First-principles data

Crystal; Functional; Voigt–Reuss–Hill shear modulus [GPa]; Aggregate Young's modulus Y (VRH) [GPa]; c11 [GPa]; c12 [GPa]; c13 [GPa]; c33 [GPa]
L10-ordered FeAu; PET-OMat-S (machine-learned potential); 39.69; 108.5; 178.1; 105.7; 120.2; 175.4